{"compound": "C1 Nb2 Se2", "space_group": "P3̄m1", "system": "sheet, 1 layer", "method": "rVV10", "D(E) averaged from about 0.2 eV below to about 0.2 eV above E_F [states/eV per atom]": 0.203}
{"compound": "Co1 Pd1 Ti1 Zr1", "space_group": "P4mm", "system": "(110)-oriented surface, 8.3 Å film", "method": "HISS", "D(E) averaged from about 0.2 eV below to about 0.2 eV above E_F [states/eV per atom]": 0.554}